Simulation summary

With r2SCAN, we obtain for Gd2W3O12 in Pbcn a volume of 21.8 Å^3/atom.

Calculations on GaCrF5 in C2/c, monoclinic with HSE06 yield a calculated minimum direct band gap of 3.66 eV.

With HSE06, we obtain for KHg2ZnF8 in P-1, triclinic a calculated electronic band gap of 0.00 eV.

With r2SCAN, we obtain for Ti3Pt2In3 in P-62m, hexagonal a G-modulus of 60.7 GPa, a Young modulus of 158 GPa, a Poisson coefficient of 0.30, a mass density of 10.1 g/cc, a modulus of hydrostatic compression of 134 GPa and an A^U of 0.08.

With r2SCAN, we obtain for Ca6N3H2I in P-3m1, trigonal an E_hull of 20 meV/atom, a cohesive energy per atom of 3.81 eV atom⁻¹, a mass density of 3.13 g/cc and an energy of formation including the spin-orbit interaction of -1.070 eV atom⁻¹.

With r2SCAN, we obtain for Y2PdAuAl4 in Amm2, orthorhombic a G-modulus of 62.9 GPa, a Young modulus of 157 GPa, a Poisson coefficient of 0.24, a mass density of 6.40 g/cc, a modulus of hydrostatic compression of 100 GPa and an A^U of 0.50.

Calculations on KTl2IrBr8 in P2/m, monoclinic with r2SCAN+rVV10 yield a Drude plasma frequency of 1.27 eV, an rms Fermi velocity ⟨v_F²⟩^(1/2) of 2.01 ×10⁵ m/s, a resistivity–mean free path product (ρλ) of 65.2 ×10⁻¹⁶ Ω m², a lowest plasma frequency ω_p of 1.13 eV, an ω_p,max of 1.44 eV and a product of resistivity and electron mean free path along the most favourable axis of 51.9 ×10⁻¹⁶ Ω m².

With r2SCAN+SOC, we obtain for Ba2VS4 in I4/mmm, tetragonal a V orbital moment for magnetization along the c axis of -0.020 μ_B and an orbital magnetic moment of vanadium with spins along the a axis of -0.022 μ_B.